AlNi2Pt3 (Cmmm) by EAM (force field) (remark: without LO-TO splitting) => highest-frequency Γ mode without LO–TO splitting 291 cm^-1
NbNiCuAl (F-43m) by SevenNet-0 (machine-learned potential) (remark: without LO-TO splitting) => highest-frequency Γ mode without LO–TO splitting 228 cm^-1
Co2CaSiP (I4mm) by MACE-MPA-0 (machine-learned potential) (remark: without LO-TO splitting) => highest-frequency Γ mode without LO–TO splitting 339 cm^-1
gadolinium pyrogermanate (C2/m) by SevenNet-0 (machine-learned potential) (remark: without LO-TO splitting) => highest-frequency Γ mode without LO–TO splitting 892 cm^-1
PdMoTiHf (P4mm) by DFT-PBEsol (remark: without LO-TO splitting) => highest-frequency Γ mode without LO–TO splitting 279 cm^-1
ordered CuS0.5Te0.5 (I-42d) by PET-OMAD-S (machine-learned potential) (remark: without LO-TO splitting) => highest-frequency Γ mode without LO–TO splitting 324 cm^-1
CrV5 (P63/mmc) by SevenNet-0 (machine-learned potential) (remark: without LO-TO splitting) => highest-frequency Γ mode without LO–TO splitting 356 cm^-1
Zr4Sn2CN (P-3m1) by PET-OMAD-S (machine-learned potential) (remark: without LO-TO splitting) => highest-frequency Γ mode without LO–TO splitting 583 cm^-1